Calculations on HfZr3Zn4 (P4/mmm) with DFT (r2SCAN) yield an avg. Bader charge (Hf) of 1.08 e, an avg. Bader charge (Zr) of 1.10 e and an avg. Bader charge (Zn) of -1.09 e.

With DFT (r2SCAN), we obtain for AgPd<sub>2</sub>Ba<sub>3</sub> (R-3c) a CIE L* of 68, an a* (CIELAB colour) of 1, a colour coordinate b* of 6 and a C* of 6.